First-principles data

* Al(N(CH₃)₂)3 on Al-terminated RuAl(100): rev-vdW-DF2 vibrational zero-point energy change accompanying adsorption 0.04 eV, net Bader charge of the adsorbate -0.51 e, ΔΦ (after minus before adsorption) at one adsorbate per 1.61 nm² -0.25 eV, maximum harmonic vibrational wavenumber of the adsorbate 3007 1/cm
* Al(CH₃)₂F on Rh(111): rev-vdW-DF2 (remark: some starts fell apart, so it may be short-lived) vibrational zero-point energy change accompanying adsorption 0.01 eV, net Bader charge of the adsorbate 0.73 e, ΔΦ (after minus before adsorption) at one adsorbate per 1.01 nm² -0.14 eV, maximum harmonic vibrational wavenumber of the adsorbate 3005 1/cm
* CH₃CH₂CH₂CH₃ on Ru(0001): rev-vdW-DF2 vibrational zero-point energy change accompanying adsorption -0.06 eV, net Bader charge of the adsorbate -0.01 e, ΔΦ (after minus before adsorption) at one adsorbate per 1.02 nm² -0.71 eV, maximum harmonic vibrational wavenumber of the adsorbate 3008 1/cm
* CH₃OH/IrSi(011), Si-terminated, axes b < a < c: rev-vdW-DF2 vibrational zero-point energy change accompanying adsorption 0.05 eV, net Bader charge of the adsorbate -0.06 e, ΔΦ (after minus before adsorption) at one adsorbate per 1.57 nm² -0.60 eV, maximum harmonic vibrational wavenumber of the adsorbate 3285 1/cm
* MoOBr₂* on Si-terminated Mo₅Si₃(110): rev-vdW-DF2 vibrational zero-point energy change accompanying adsorption 0.04 eV, net Bader charge of the adsorbate -1.48 e, ΔΦ (after minus before adsorption) at one adsorbate per 1.01 nm² -0.13 eV, maximum harmonic vibrational wavenumber of the adsorbate 639 1/cm
* HCN adsorbed on Si-terminated TiSi(210) (axes b < c < a): rev-vdW-DF2 vibrational zero-point energy change accompanying adsorption 0.06 eV, net Bader charge of the adsorbate -2.01 e, ΔΦ (after minus before adsorption) at one adsorbate per 0.97 nm² -0.15 eV, maximum harmonic vibrational wavenumber of the adsorbate 2989 1/cm
* C6H6 adsorbed on Ir(111): rev-vdW-DF2 vibrational zero-point energy change accompanying adsorption 0 eV, net Bader charge of the adsorbate -0.10 e, ΔΦ (after minus before adsorption) at one adsorbate per 1.03 nm² -1.18 eV, maximum harmonic vibrational wavenumber of the adsorbate 3051 1/cm
* C2H6 adsorbed on Mo/Si-terminated tetragonal MoSi2(110): rev-vdW-DF2 vibrational zero-point energy change accompanying adsorption 0.01 eV, net Bader charge of the adsorbate -0.02 e, ΔΦ (after minus before adsorption) at one adsorbate per 1.25 nm² -0.30 eV, maximum harmonic vibrational wavenumber of the adsorbate 3028 1/cm